Simulation summary

Q: What does AM05 give for SrCaMg4In2O2 [P4/mmm] (2 + 2 superlattice) (remark: doubtful: it includes the strain energy of another functional's geometry)?
A: The formation energy is -1.1 eV/atom.